Simulation summary

- monoclinic barium silver bismuth selenide (BaAgBiSe3) in P21/m, (010) face, film thickness 8.5 Å: HSE06 valence band maximum below the vacuum level 5.29 eV
- tetragonal strontium cobalt germanide (SrCo4Ge6) in I-42m, (001) face, film thickness 8.5 Å: PBEsol valence band maximum below the vacuum level 4.36 eV
- monoclinic AgBO2 in C2/c, (001) face, film thickness 3.8 Å: HSE12 valence band maximum below the vacuum level 7.56 eV
- orthorhombic potassium sodium phosphide (KNa2P) in Pmmn, (100) face, film thickness 4.9 Å: PBEsol valence band maximum below the vacuum level 2.56 eV
- monoclinic indium fluoride (In2F3) in C2/m, (010) face, film thickness 8.6 Å: r2SCAN valence band maximum below the vacuum level 5.18 eV
- SrCuSeF in P4/nmm, (100) surface, 8.0 Å film: SOGGA valence band maximum below the vacuum level 3.77 eV
- tetragonal gallium phosphide (GaP) in P42/mnm, (001) face, film thickness 7.7 Å: TPSS valence band maximum below the vacuum level 5.51 eV [lab value: GaP (F-43m): ionisation energy 6.01 eV]
- hexagonal perovskite BaNiO3, (11-20) face, film thickness 5.6 Å: vdW-DF2 valence band maximum below the vacuum level 4.88 eV
- monoclinic potassium hafnium oxide (KHfO3) in C2/c, (110) face, film thickness 7.7 Å: PBEsol valence band maximum below the vacuum level 4.09 eV
- chalcopyrite ZnSnN2 in I-42d, (110) face, film thickness 10.0 Å: HSE12 valence band maximum below the vacuum level 6.20 eV
- orthorhombic Ga2AlN2P in Imm2, (100) face, film thickness 5.1 Å: HISS valence band maximum below the vacuum level 6.39 eV
- orthorhombic rubidium cobalt nickel sulfide (Rb2Co2NiS4) in Fmmm, (110) face, film thickness 4.9 Å: HSE06 valence band maximum below the vacuum level 3.31 eV